crystal  space group  theory  remark  ΔH_mix relative to Pt₆GeSi₂ (P6̄) and Pt₆GeGa₂ (P6̄) [meV per atom]
GaGePt₆Si  P6̄, #174  DFT-PBEsol  doubtful: the cell and its end members may not have kept one structure  -15.89